DFT results

| compound | space group | method | electronic permittivity behind the polarons | static permittivity behind the polarons | mean energy of the longitudinal polar phonons [meV] |
|---|---|---|---|---|---|
| AgSbTeO6 | P-31c | r2SCAN meta-GGA | 4.05 | 8.8 | 48 |